Simulation summary

Crystal & Space group & System & measured & Method & Remark & Result \\
\hline
Co8Nb & I4/mmm & - & - & SevenNet-0 (machine-learned potential) & - & Voigt–Reuss–Hill shear modulus 61.57 GPa; Hill-averaged Young's modulus 165.2 GPa; C11 280.2 GPa; C12 88.50 GPa; C13 152.1 GPa; C33 220.0 GPa \\
Nb2W4C3N3 & P3m1 & - & - & PET-OMat-S (machine-learned potential) & - & Voigt–Reuss–Hill shear modulus 200.5 GPa; Hill-averaged Young's modulus 502.9 GPa; C11 619.7 GPa; C12 195.8 GPa; C13 177.3 GPa; C33 733.7 GPa \\
SrCu2S2 & I4/mmm & - & - & PET-OMAD-S (machine-learned potential) & - & Voigt–Reuss–Hill shear modulus 33.44 GPa; Hill-averaged Young's modulus 87.64 GPa; C11 151.7 GPa; C12 29.04 GPa; C13 50.50 GPa; C33 129.5 GPa \\
uranium arsenide & P63/mmc & initialized in the wurtzite phase & - & r2SCAN & doubtful & Voigt–Reuss–Hill shear modulus 15.98 GPa; Hill-averaged Young's modulus 43.94 GPa; Hill-averaged Poisson ratio 0.375 \\
Ga4NbRh6Ti & Cmmm & - & - & PET-MAD-S 1.6 (machine-learned potential) & - & Voigt–Reuss–Hill shear modulus 71.35 GPa; Hill-averaged Young's modulus 189.9 GPa; Hill-averaged Poisson ratio 0.330; longitudinal sound velocity vl (polycrystalline) 5.270 km s⁻¹; transverse acoustic velocity vT in polycrystalline form 2.652 km s⁻¹; Debye characteristic temperature from elastic data 366.1 K \\
MgZrZn & P4/nmm & - & - & r2SCAN & doubtful & Voigt–Reuss–Hill shear modulus 45.67 GPa; Hill-averaged Poisson ratio 0.233; longitudinal sound velocity vl (polycrystalline) 5.053 km s⁻¹; transverse acoustic velocity vT in polycrystalline form 2.983 km s⁻¹; Debye characteristic temperature from elastic data 365.5 K \\
niobium dioxide & Fm-3m & - & NbO2 (tetragonal, I41/a): shear modulus 97.19 GPa (296 K, Hill average from single-crystal constants, ultrasonic pulse), Poisson's ratio 0.319 (296 K, Hill average from single-crystal constants, ultrasonic pulse), longitudinal speed of sound 7.877 km/s (298 K, Hill average from single-crystal constants, ultrasonic pulse), transverse speed of sound 4.069 km/s (298 K, Hill average from single-crystal constants, ultrasonic pulse) & PET-OMat-S (machine-learned potential) & - & Voigt–Reuss–Hill shear modulus 145.3 GPa; Hill-averaged Young's modulus 369.1 GPa; relative energy vs. the I41/a polymorph 167.1 meV per atom; Hill-averaged Poisson ratio 0.271; longitudinal sound velocity vl (polycrystalline) 8.449 km s⁻¹; transverse acoustic velocity vT in polycrystalline form 4.738 km s⁻¹ \\
CuInPdZr & P-43m & - & - & PET-OMAD-S (machine-learned potential) & - & Voigt–Reuss–Hill shear modulus 42.30 GPa; Hill-averaged Young's modulus 114.5 GPa; highest Γ-point phonon frequency of the simulation cell 199.1 cm^-1; energy difference ΔE with respect to the F-43m ordered configuration 4.615 meV per atom; Hill-averaged Poisson ratio 0.353; longitudinal sound velocity vl (polycrystalline) 4.471 km s⁻¹ \\
Ag2As2BaCa & P-3m1 & - & - & PET-OMat-S (machine-learned potential) & - & Voigt–Reuss–Hill shear modulus 27.26 GPa; Hill-averaged Young's modulus 68.90 GPa; C11 113.1 GPa; C12 42.89 GPa; C13 27.31 GPa; C33 53.39 GPa \\
SrAuPb2Ge & I4mm & - & - & PET-OMAD-S (machine-learned potential) & - & Voigt–Reuss–Hill shear modulus 7.03 GPa; Hill-averaged Young's modulus 20.15 GPa; C11 57.37 GPa; C12 55.40 GPa; C13 39.76 GPa; C33 69.25 GPa \\
AcLi3Sb2 & P-3m1 & - & - & SevenNet-l3i5 (machine-learned potential) & - & Voigt–Reuss–Hill shear modulus 16.30 GPa; Hill-averaged Young's modulus 42.94 GPa; C11 64.27 GPa; C12 23.86 GPa; C13 27.20 GPa; C33 66.68 GPa \\
carbon diselenide & Cmce & - & - & rVV10 & - & Voigt–Reuss–Hill shear modulus 3.49 GPa; Hill-averaged Young's modulus 9.37 GPa; relative energy vs. the Pbcn polymorph -13.24 meV per atom; Hill-averaged Poisson ratio 0.343 \\
C4Cr2TaZr & R-3m & - & - & PET-OMat-S (machine-learned potential) & - & Voigt–Reuss–Hill shear modulus 132.6 GPa; Hill-averaged Young's modulus 327.8 GPa; C11 378.6 GPa; C12 132.6 GPa; C13 119.6 GPa; C33 363.4 GPa \\
Hg2MgO3 & Cmc21 & - & - & r2SCAN & - & Voigt–Reuss–Hill shear modulus 10.88 GPa; Hill-averaged Young's modulus 31.55 GPa; Hill-averaged Poisson ratio 0.450; longitudinal sound velocity vl (polycrystalline) 3.752 km s⁻¹; transverse acoustic velocity vT in polycrystalline form 1.135 km s⁻¹; Debye characteristic temperature from elastic data 154.4 K \\
MgLa2Te4 & R-3m & - & - & rev-vdW-DF2 & - & Voigt–Reuss–Hill shear modulus 12.48 GPa; Hill-averaged Young's modulus 32.34 GPa; C11 52.75 GPa; C12 18.38 GPa; C13 15.05 GPa \\
NaLuAg2Cl6 & R3 & at 6 GPa & - & MACE-MPA-0 (machine-learned potential) & - & Voigt–Reuss–Hill shear modulus 8.63 GPa; Hill-averaged Young's modulus 24.64 GPa; C11 70.36 GPa; C12 53.36 GPa; C13 52.22 GPa; C33 60.83 GPa \\